Relaxed structures from a DFT study of randomly placed Cu atoms on Co sites in CoSi2 (Fm-3m); 2.9 per 100 lattice sites, or 9% of the Co sites

They can include metastable forms, forms that only their symmetry keeps from distorting, and reference structures, such as a clean host or a free molecule. Many lattices were held, and may come from another functional. Learned potentials proposed many of the starting structures, and made any amorphous part.

A periodic cell (63 Co, 6 Cu and 138 Si atoms), relaxed in PBEsol with the lattice free:
207
Lattice="5.3284 -8.0079 8.0159 -10.631 -7.9927 -2.674 7.9518 -7.9838 -10.6365" pbc="T T T"
Si -1.396 -14.612 -11.989
Cu -0.031 -15.978 -10.623
Co -2.677 -13.318 -10.639
Co 2.644 -13.324 -10.646
Co 5.291 -10.655 -10.637
Si -1.392 -17.363 -9.257
Si 1.331 -17.34 -9.255
Si -4.016 -14.656 -9.31
Si -1.398 -14.595 -9.258
Si 1.34 -14.601 -9.259
Si 3.944 -14.601 -9.263
Si -1.341 -11.973 -9.308
Si 1.31 -11.962 -9.306
Si 3.971 -11.971 -9.287
Si 6.62 -11.966 -9.286
Si 3.956 -9.307 -9.308
Si 6.611 -9.317 -9.302
Co -0.013 -18.656 -7.971
Co -2.668 -15.984 -7.978
Co 2.643 -15.976 -7.97
Co -5.328 -13.321 -7.987
Co -0.016 -13.314 -7.981
Co 5.299 -13.326 -7.96
Co -2.669 -10.651 -7.984
Co 2.641 -10.648 -7.971
Co 7.956 -10.643 -7.965
Co 5.293 -7.985 -7.978
Si 3.927 -17.333 -6.65
Si -4.001 -14.644 -6.652
Si 3.934 -14.61 -6.651
Si -6.653 -11.996 -6.667
Si -3.989 -11.995 -6.659
Si -3.985 -9.316 -6.666
Si -1.325 -9.335 -6.656
Si 1.265 -19.934 -6.582
Si 4.01 -19.939 -6.587
Si -1.35 -17.313 -6.627
Si 1.303 -17.307 -6.62
Si -1.338 -14.655 -6.633
Si 1.295 -14.634 -6.621
Si 6.664 -14.607 -6.65
Si -1.345 -11.978 -6.647
Si 1.324 -11.992 -6.641
Si 3.965 -11.962 -6.633
Si 6.629 -11.974 -6.63
Si 9.265 -11.994 -6.632
Si 1.314 -9.314 -6.642
Si 3.973 -9.322 -6.642
Si 6.607 -9.309 -6.638
Si 3.964 -6.648 -6.646
Co 2.646 -18.648 -5.297
Co -0.013 -15.983 -5.305
Cu 5.302 -15.983 -5.282
Co -2.667 -13.32 -5.323
Co 2.652 -13.321 -5.299
Co 7.952 -13.321 -5.293
Co -5.326 -10.653 -5.335
Co -0.002 -10.663 -5.319
Co 5.301 -10.651 -5.303
Co -2.659 -7.99 -5.325
Co 2.648 -7.991 -5.314
Si -4.017 -6.701 -4.052
Si 6.626 -19.99 -3.96
Si -1.333 -17.333 -3.975
Si 1.299 -17.313 -3.963
Si 9.305 -17.307 -3.952
Si -3.983 -14.667 -3.998
Si 1.313 -14.661 -3.971
Si -1.345 -14.644 -3.981
Si 9.283 -14.641 -3.956
Si -6.638 -12.013 -4
Si -3.994 -11.99 -4.001
Si -1.325 -12.006 -3.992
Si 1.316 -11.983 -3.976
Si 3.982 -11.981 -3.97
Si 6.624 -11.967 -3.964
Si 9.277 -11.993 -3.958
Si -6.604 -9.372 -3.97
Si -3.968 -9.352 -4.012
Si -1.331 -9.34 -4.006
Si 1.33 -9.336 -3.985
Si 3.973 -9.314 -3.979
Si 6.639 -9.329 -3.972
Si -1.281 -6.707 -4.049
Si 1.335 -6.66 -3.991
Si 3.989 -6.672 -3.985
Si 1.346 -4.018 -3.996
Si 1.321 -19.99 -3.948
Si 3.967 -19.983 -3.946
Si 3.938 -17.366 -3.917
Si 6.675 -17.352 -3.912
Si 11.897 -14.691 -3.909
Si 3.93 -14.602 -3.921
Si 6.675 -14.614 -3.915
Co -2.662 -15.991 -2.655
Co -5.312 -13.333 -2.666
Co -7.974 -10.651 -2.669
Co -2.654 -10.668 -2.656
Co -5.313 -7.996 -2.657
Co -0.009 -7.992 -2.657
Co 5.313 -7.997 -2.651
Cu -2.656 -5.32 -2.671
Co 2.658 -5.335 -2.657
Co -0.005 -18.658 -2.636
Co 5.31 -18.652 -2.633
Co 2.656 -15.99 -2.64
Co 7.958 -15.982 -2.628
Co -0.005 -13.326 -2.648
Co 5.309 -13.325 -2.637
Co 10.622 -13.318 -2.624
Co 2.656 -10.655 -2.65
Co 7.961 -10.658 -2.632
Si -9.35 -9.367 -1.365
Si -6.621 -9.374 -1.357
Si -4.013 -9.388 -1.374
Si -1.272 -9.397 -1.372
Si -6.636 -6.624 -1.36
Si 1.319 -19.981 -1.297
Si -1.334 -17.319 -1.332
Si 1.336 -17.335 -1.31
Si 3.98 -17.316 -1.285
Si 6.647 -17.328 -1.281
Si -3.989 -14.659 -1.347
Si -1.325 -14.67 -1.333
Si 1.323 -14.653 -1.317
Si 3.992 -14.669 -1.296
Si 9.294 -14.66 -1.291
Si 11.931 -14.652 -1.277
Si 6.635 -14.646 -1.284
Si -6.645 -12.006 -1.35
Si -3.981 -12.02 -1.34
Si -1.33 -12.01 -1.319
Si 1.337 -12.002 -1.322
Si 3.981 -11.981 -1.314
Si 6.644 -12 -1.301
Si 9.288 -11.984 -1.295
Si 1.342 -9.326 -1.322
Si 3.995 -9.337 -1.317
Si 6.634 -9.321 -1.312
Si -4.039 -6.662 -1.339
Si -1.252 -6.659 -1.336
Si 1.361 -6.678 -1.32
Si 3.986 -6.668 -1.322
Si 1.34 -4.013 -1.326
Si -4.032 -3.936 -1.295
Si -1.286 -3.95 -1.288
Si 1.29 -1.393 -1.303
Co 0.004 -15.998 0.013
Co 5.32 -15.994 0.032
Co -2.659 -13.337 0.029
Co 2.663 -13.327 0.012
Co 7.971 -13.325 0.036
Co -5.315 -10.659 0.008
Co 0.006 -10.662 0.008
Co 5.316 -10.662 0.02
Cu -2.645 -8.001 -0.007
Co 2.664 -8.006 0.017
Co -0.008 -5.339 -0.001
Si -1.271 -17.386 1.294
Si -3.982 -14.671 1.273
Si 1.359 -14.672 1.33
Si 3.99 -14.655 1.342
Si -1.267 -14.627 1.298
Si -6.685 -11.971 1.288
Si -3.944 -11.953 1.299
Si -1.302 -12 1.344
Si 1.337 -11.995 1.332
Si 3.998 -12.005 1.337
Si 1.354 -9.341 1.348
Si 6.65 -9.342 1.34
Si 1.342 -6.668 1.338
Si 3.999 -6.679 1.333
Si 1.33 -4.016 1.337
Si 6.655 -14.671 1.365
Si 6.642 -11.992 1.355
Si 9.309 -12.008 1.364
Si -4.01 -9.353 1.363
Si -1.272 -9.369 1.369
Si 3.991 -9.331 1.35
Si -1.278 -6.626 1.381
Cu -2.642 -16.014 2.667
Cu -5.318 -13.324 2.672
Co 0.012 -13.342 2.683
Co 5.321 -13.334 2.689
Co -2.656 -10.65 2.674
Co 2.667 -10.678 2.686
Co 7.98 -10.668 2.686
Co -0.004 -7.999 2.675
Co 5.328 -8 2.695
Co 2.662 -5.333 2.67
Si -1.276 -14.642 4.037
Si -1.321 -11.994 4.009
Si 1.299 -11.958 3.97
Si 4.038 -11.962 3.973
Si -1.277 -9.368 3.988
Si 6.61 -9.393 3.969
Si 1.345 -9.317 4.01
Si 3.986 -9.343 4.014
Si 1.335 -6.668 4.009
Si 3.938 -6.701 3.962
Si -3.984 -14.672 4.057
Co -5.295 -15.996 5.335
Co -2.656 -13.347 5.33
Co 0.012 -10.663 5.346
Co 5.327 -10.675 5.349
Co 2.672 -7.992 5.346
Si 3.98 -9.336 6.682

A periodic cell (63 Co, 6 Cu and 138 Si atoms), relaxed in PBEsol with the lattice free:
207
Lattice="8.0055 8.01 -5.3236 -10.6567 7.993 -2.661 0.0014 7.9844 13.2727" pbc="T T T"
Si -4.031 14.72 -6.717
Si -1.289 14.72 -6.699
Co 0.015 10.673 -5.327
Cu -2.643 13.338 -5.33
Si 3.986 6.694 -4.005
Si -1.309 9.324 -3.994
Si 1.343 9.342 -3.973
Si 4.011 9.346 -3.979
Si -3.949 9.352 -4.015
Si 6.668 9.359 -3.992
Si -3.99 11.949 -3.998
Si -6.712 11.974 -4.014
Si 1.366 12.004 -3.982
Si 4.014 12.007 -3.976
Si -3.983 14.743 -4.001
Si -1.26 14.713 -3.958
Si 1.363 14.669 -3.98
Si -1.261 11.955 -3.948
Co 2.669 5.342 -2.659
Co 0.002 8.005 -2.661
Co 5.342 8.001 -2.659
Co -7.985 10.665 -2.656
Co -2.665 10.68 -2.67
Co 2.681 10.675 -2.659
Cu -5.327 13.343 -2.662
Co 0.012 13.334 -2.667
Co -2.652 15.991 -2.677
Cu -5.323 7.999 -2.648
Si 3.944 6.727 -1.38
Si -3.984 17.345 -1.352
Si -3.951 4.019 -1.292
Si -1.321 3.999 -1.325
Si 1.32 4.006 -1.314
Si -6.687 6.63 -1.284
Si -3.943 6.635 -1.281
Si -1.316 6.667 -1.335
Si 1.317 6.673 -1.329
Si -9.34 9.343 -1.329
Si -1.315 9.339 -1.333
Si 1.343 9.339 -1.335
Si -6.703 9.363 -1.277
Si -3.94 9.366 -1.287
Si 4.006 9.354 -1.333
Si 6.675 9.368 -1.342
Si -6.697 11.971 -1.287
Si -3.951 11.973 -1.277
Si -1.304 12 -1.322
Si 1.344 12.002 -1.331
Si 4.013 12.014 -1.337
Si -3.937 14.71 -1.291
Si -1.309 14.664 -1.326
Si 1.351 14.667 -1.338
Si -1.316 17.328 -1.347
Co -2.665 2.665 0.001
Co -5.318 5.329 -0.007
Co -0.001 5.337 0.004
Co -7.99 7.993 -0.003
Co -2.657 8.005 -0.004
Co 2.668 8.005 -0.008
Co -5.322 10.663 -0.007
Co 0.012 10.666 -0.005
Co 5.342 10.678 -0.013
Co -2.655 13.332 -0.009
Co 2.675 13.337 -0.012
Co -5.319 15.994 -0.024
Co 0.012 15.996 -0.015
Co -2.65 18.659 -0.024
Si -1.335 4.005 1.327
Si 1.317 4.008 1.335
Si -3.986 6.666 1.34
Si -1.335 6.67 1.329
Si 1.323 6.673 1.32
Si -9.329 9.34 1.324
Si -6.654 9.328 1.34
Si -3.993 9.329 1.342
Si -1.32 9.33 1.322
Si 1.333 9.331 1.317
Si 4.007 9.353 1.306
Si -9.319 11.998 1.318
Si -6.66 11.99 1.337
Si -3.985 11.992 1.338
Si -1.327 11.993 1.323
Si 1.346 11.999 1.311
Si 4.004 12.003 1.312
Si 6.68 12.007 1.309
Si -6.65 14.662 1.314
Si -3.993 14.66 1.317
Si -1.316 14.661 1.317
Si 1.34 14.659 1.314
Si 4.01 14.663 1.308
Si -3.982 17.326 1.291
Si -1.323 17.324 1.308
Si 1.349 17.319 1.293
Si -1.317 19.983 1.298
Si 3.95 6.72 1.363
Co -7.997 10.654 2.648
Co 2.671 10.663 2.637
Co -5.323 13.323 2.648
Co 0.01 13.323 2.638
Co 5.341 13.329 2.635
Co -2.653 15.989 2.639
Co 2.677 15.988 2.637
Co -5.324 18.646 2.639
Co 0.019 18.651 2.634
Co -2.655 21.324 2.62
Co -0.004 2.674 2.658
Co -2.662 5.334 2.658
Co 2.672 5.341 2.651
Co -5.323 7.993 2.654
Co 0.004 7.996 2.652
Co -2.652 10.656 2.651
Si 4.001 9.327 3.945
Si 4.012 11.991 3.946
Si -6.703 14.594 3.928
Si -3.936 14.607 3.921
Si -6.652 17.318 3.893
Si 1.304 17.274 3.921
Si -3.933 17.361 3.914
Si -3.972 20.002 3.935
Si -1.332 19.99 3.941
Si -1.336 4.005 3.984
Si -3.997 6.657 3.986
Si -1.326 6.664 3.977
Si 1.334 6.665 3.979
Si -6.665 9.315 3.978
Si -3.986 9.319 3.975
Si -1.333 9.323 3.978
Si 1.342 9.328 3.956
Si -9.331 11.98 3.972
Si -6.655 11.966 3.97
Si -3.992 11.971 3.975
Si -1.32 11.99 3.971
Si 1.334 11.986 3.956
Si 6.667 11.991 3.96
Si 1.35 14.639 3.962
Si 4.006 14.643 3.965
Si -1.309 14.652 3.97
Si 6.668 14.666 3.955
Si -1.314 17.318 3.959
Co 0.001 5.329 5.303
Co -2.661 7.984 5.304
Co 2.67 8 5.312
Co -5.325 10.646 5.3
Co 0.002 10.655 5.299
Co -7.99 13.312 5.294
Co -2.657 13.322 5.295
Co 2.674 13.316 5.294
Cu -5.314 15.972 5.289
Co 0.019 15.986 5.292
Co 5.333 16 5.288
Cu 2.678 18.647 5.288
Co -2.654 18.651 5.289
Co 0.015 21.322 5.293
Si 1.322 6.642 6.63
Si -1.337 6.654 6.634
Si -4.001 9.309 6.619
Si -1.345 9.322 6.625
Si 1.276 9.283 6.586
Si -6.662 11.963 6.617
Si -3.994 11.972 6.613
Si -1.342 11.983 6.63
Si 1.295 12.028 6.575
Si 4.046 12.043 6.576
Si -9.338 14.634 6.621
Si -1.304 14.647 6.623
Si 1.345 14.652 6.629
Si 4.005 14.663 6.611
Si 6.668 14.667 6.598
Si -3.935 17.341 6.648
Si -1.316 17.301 6.625
Si -1.284 19.941 6.571
Si -4.014 19.961 6.563
Si -6.696 14.587 6.651
Si -3.948 14.599 6.659
Si -6.652 17.318 6.675
Si 1.304 17.28 6.662
Si 4.054 17.285 6.668
Si 1.324 20.015 6.664
Co -7.976 15.988 7.942
Co 2.673 16.002 7.947
Co -5.322 18.655 7.948
Co 0.002 7.991 7.955
Co -2.668 10.648 7.957
Cu 2.658 10.661 7.952
Co -5.328 13.316 7.965
Co 0.017 13.312 7.954
Co 5.336 13.325 7.951
Co -2.659 15.978 7.955
Si -3.957 9.269 9.238
Si -6.701 12.004 9.243
Si -3.956 12.006 9.248
Si -1.336 9.318 9.289
Si 1.279 9.276 9.328
Si -1.329 11.985 9.281
Si 1.292 12.033 9.335
Si 4.026 12.048 9.307
Si -9.335 14.647 9.261
Si -6.7 14.62 9.261
Si -3.947 14.617 9.259
Si -1.311 14.643 9.287
Si 1.34 14.673 9.278
Si -6.695 17.344 9.267
Co 0.004 10.654 10.613
Co -2.666 13.313 10.617
Si -1.322 9.32 11.939
Si 1.324 9.321 11.959
Co 0.001 7.983 13.271

A periodic cell (63 Co, 6 Cu and 138 Si atoms), relaxed in PBEsol with the lattice free:
207
Lattice="10.6492 -2.6711 7.9764 2.6589 13.3136 -0.0094 -5.3315 2.6562 13.2984" pbc="T T T"
Si 1.295 1.379 1.279
Si 1.327 4.007 1.315
Si 1.326 6.662 1.321
Si 1.329 9.313 1.329
Si 3.935 11.937 1.273
Co 0.004 2.66 2.65
Co 2.655 5.327 2.645
Cu 2.655 0.003 2.662
Co 2.659 10.655 2.654
Si -1.348 1.334 3.975
Si 1.281 1.378 4.018
Si 4.038 1.393 4.034
Si 1.328 4.013 3.97
Si 3.986 4.011 3.984
Si 6.637 6.633 3.967
Si 1.319 6.653 3.982
Si 3.982 6.653 3.967
Si 1.318 9.318 3.984
Si 3.967 9.298 3.967
Si 6.597 9.257 3.998
Si 3.931 11.935 4.028
Si 1.305 11.981 3.984
Si 6.647 11.976 4.036
Co 5.321 -0.011 5.307
Co 2.654 2.661 5.316
Co -0.007 5.32 5.318
Co 5.32 5.324 5.315
Co 2.651 7.981 5.312
Co 7.985 7.991 5.316
Co -0.015 10.646 5.308
Co 5.329 10.643 5.315
Co 2.657 13.318 5.309
Si 6.699 -1.294 6.618
Si -1.374 1.286 6.604
Si 1.372 1.292 6.619
Si 6.662 1.338 6.644
Si 9.32 1.321 6.645
Si -1.375 4.038 6.603
Si 1.37 4.038 6.601
Si 4.005 3.982 6.646
Si 6.657 3.974 6.641
Si 9.322 3.986 6.645
Si 3.936 6.603 6.593
Si 6.7 6.591 6.597
Si -1.344 6.665 6.64
Si 1.307 6.67 6.644
Si 1.299 9.312 6.636
Si 3.929 9.35 6.593
Si 6.649 9.309 6.592
Si 9.374 9.274 6.628
Si 1.323 11.963 6.635
Si 6.614 12.035 6.625
Si 4.006 1.343 6.658
Si 9.332 6.631 6.657
Si 3.971 11.979 6.652
Co 2.659 0.003 7.983
Co 7.982 -0.012 7.975
Cu 0.001 2.667 7.974
Co 5.327 2.658 7.979
Co 10.645 2.657 7.97
Co 2.656 5.323 7.974
Co 7.983 5.319 7.974
Co -0.018 7.987 7.975
Cu 5.31 7.964 7.968
Co 10.648 7.981 7.977
Co 2.655 10.635 7.967
Cu 7.987 10.652 7.983
Co 0.003 13.309 7.966
Si 9.317 -1.343 9.301
Si -1.367 1.286 9.338
Si 4.007 1.344 9.321
Si 6.659 1.334 9.31
Si 9.317 1.326 9.298
Si -1.376 4.034 9.338
Si 4.001 3.979 9.309
Si 6.66 3.975 9.313
Si 9.316 3.98 9.301
Si 6.691 6.586 9.348
Si 9.331 6.632 9.309
Si -1.341 6.665 9.308
Si 1.307 6.666 9.304
Si -1.347 9.318 9.307
Si 1.305 9.313 9.307
Si 3.927 9.345 9.34
Si 11.978 9.318 9.304
Si -1.321 11.978 9.302
Si 1.321 11.959 9.296
Si 3.973 11.975 9.296
Si 6.608 12.036 9.348
Si 6.697 -1.285 9.362
Si 1.367 1.293 9.35
Si 1.373 4.037 9.351
Si 3.942 6.605 9.352
Si 6.649 9.302 9.367
Si 9.365 9.265 9.352
Co 5.323 -0.005 10.645
Co -2.657 2.66 10.625
Co 2.651 2.662 10.64
Co 7.992 2.653 10.636
Co -0.006 5.316 10.629
Co 5.321 5.322 10.636
Co 10.647 5.311 10.634
Co -2.669 7.979 10.635
Co 2.657 7.98 10.632
Co 7.975 7.978 10.62
Co -0.009 10.644 10.636
Co 5.324 10.635 10.614
Co 10.634 10.646 10.629
Co 2.655 13.312 10.621
Si 9.315 1.319 11.947
Si -3.991 3.988 11.947
Si 1.327 11.974 11.942
Si 3.986 11.971 11.93
Si -1.329 14.64 11.94
Si -1.336 1.325 11.953
Si 1.329 1.328 11.97
Si 3.985 1.326 11.97
Si 6.658 1.326 11.968
Si -1.331 3.992 11.964
Si 1.322 3.99 11.982
Si 3.992 3.99 11.968
Si 6.653 3.981 11.959
Si 9.316 3.986 11.965
Si -1.339 6.648 11.958
Si 1.325 6.649 11.962
Si 3.986 6.645 11.979
Si 6.652 6.647 11.98
Si 9.307 6.645 11.959
Si -1.341 9.315 11.961
Si 1.322 9.31 11.959
Si 3.99 9.307 11.961
Si 6.646 9.307 11.973
Si 9.303 9.31 11.976
Si -1.339 11.974 11.96
Si 6.648 11.973 11.962
Si 9.307 11.975 11.981
Co 7.99 -0.007 13.302
Co -5.321 2.659 13.296
Co -0.012 2.656 13.311
Co 5.323 2.657 13.288
Co -2.667 5.32 13.295
Co 2.657 5.319 13.296
Co 7.982 5.315 13.289
Co -0.009 7.976 13.282
Co 5.321 7.978 13.301
Co -2.677 10.64 13.287
Co 2.663 10.641 13.295
Co 7.974 10.639 13.299
Co -0.008 13.309 13.295
Co 5.314 13.298 13.297
Si 3.992 11.964 14.543
Si 1.317 14.64 14.546
Si 4.008 1.338 14.622
Si 6.64 1.321 14.62
Si 1.382 1.38 14.581
Si -1.3 4.049 14.585
Si 1.341 4.009 14.631
Si 3.994 3.985 14.618
Si 6.656 3.98 14.62
Si 1.321 6.647 14.621
Si 3.992 6.627 14.629
Si 6.651 6.627 14.625
Si 9.305 6.65 14.621
Si -1.338 6.67 14.62
Si 3.94 9.248 14.579
Si -1.347 9.305 14.608
Si 1.31 9.287 14.612
Si 6.693 9.263 14.587
Si 9.322 9.304 14.625
Si 1.262 11.911 14.561
Si -1.363 11.961 14.612
Si 6.697 12.012 14.582
Si 9.316 11.972 14.619
Co 7.984 2.648 15.95
Co -0.012 10.637 15.939
Cu 2.653 13.299 15.938
Co 5.317 -0.013 15.958
Co 2.661 2.657 15.953
Co -0.013 5.323 15.958
Co 5.327 5.305 15.953
Co 2.658 7.974 15.954
Co 7.976 7.98 15.954
Cu 5.319 10.627 15.958
Si 4.005 1.337 17.288
Si 6.644 1.323 17.28
Si 1.385 1.378 17.314
Si 1.339 4.003 17.286
Si 3.996 3.986 17.287
Si 6.652 3.975 17.281
Si 1.325 6.647 17.286
Si 3.99 6.622 17.282
Si 6.652 6.629 17.286
Si 3.942 9.246 17.332
Si 6.696 9.256 17.333
Si 3.984 11.967 17.337
Si 6.706 12.012 17.326
Si 9.317 11.966 17.272
Co 5.325 2.655 18.617
Co 2.661 5.315 18.616
Co 5.32 7.973 18.61
Co 7.982 10.636 18.605
Co 5.311 13.298 18.602
Si 4.005 1.32 19.942
Si 6.652 3.984 19.943
Si 6.646 6.636 19.938
Si 6.653 9.306 19.954
Si 6.666 11.969 19.951
